Sb_Te (site 5 of 6) in MgZn₅Te₆ [#156] (substitution level 1/18) was studied in hybrid DFT (HSE06), where its calculated gap between filled and empty levels equals 0.000 eV.
Within DFT (r2SCAN), In_Au in LaAuBi [#194] (substitution level 1/12) is found to have a calculated gap between filled and empty levels of 0.000 eV.
Pt_Sb in SnSb₂Te₄ [#166] (Pt doping level: 12.5%) was studied in hybrid DFT (HSE06), where its calculated gap between filled and empty levels equals 0.000 eV.
Within hybrid DFT (HSE06), Pd substituting for Li in RbLiMoO4 [Cc] (1 in 4) is found to have a calculated gap between filled and empty levels of 2.845 eV, a net spin moment of the cell of 1 μB and a largest spin moment on one atom of 0.686 μB.
N_O (site 4 of 5) in LiC₂H₃O₅ [#1] (substitution level 1/20) was studied in CAM-B3LYP, where its calculated gap between filled and empty levels equals 3.893 eV, its net spin moment of the cell equals 1 μB and its largest spin moment on one atom equals 0.271 μB.
Within DFT-LDA, B_Ga[0] (site 1 of 4) in Ga₄BAs₃Sb₂ [#160] (supercell of 40 atoms) is found to have a calculated gap between filled and empty levels of 0.000 eV.
Nb_Ge in kesterite-type Cu₂ZnGeTe₄ (substitution level 1/4) was studied in r²SCAN+rVV10, where its calculated gap between filled and empty levels equals 0.000 eV.
C_S in GaS [#166] (substitution level 1/14) was studied in r²SCAN0, where its calculated gap between filled and empty levels equals 1.626 eV.
V_Sb[0] (site 7 of 7) in InGa₅AlSb₇ [#8] (supercell of 28 atoms) was studied in hybrid DFT (HSE06), where its calculated gap between filled and empty levels equals 0.000 eV.
Within HISS, Bi_Ge in Sr₃GeO₅ [#215] (substitution level 1/4) is found to have a calculated gap between filled and empty levels of 1.932 eV, a net spin moment of the cell of 1 μB and a largest spin moment on one atom of 0.206 μB.
V_H[0] in LiOH [#129] (supercell of 24 atoms) was studied in B1WC, where its calculated gap between filled and empty levels equals 2.603 eV, its net spin moment of the cell equals 1 μB and its largest spin moment on one atom equals 0.719 μB.
N substituting for Te (next to 3 Sb) in BiSb2Te3 [P-3m1] (1 in 18) was studied in DFT-LDA, where its calculated gap between filled and empty levels equals 0.000 eV.
As_Se in CsNa₂SbSe₄ [#121] (substitution level 1/16) was studied in PBEsol+D3(BJ), where its calculated gap between filled and empty levels equals 0.181 eV.
Within DFT-LDA, Cd_In (site 2 of 2) in In₄Al₃Sb₇ [#44] (substitution level 1/8) is found to have a calculated gap between filled and empty levels of 0.000 eV.
Within hybrid DFT (HSE06), As substituting for S (next to 2 Cd and 2 Zn) in CdZn3S4 [P-4m2] (12.5% As) is found to have a calculated gap between filled and empty levels of 0.000 eV.
Cu_Mg in SrMg₂N₂ [#99] (Cu doping level: 25%) was studied in mBJ, where its calculated gap between filled and empty levels equals 1.145 eV.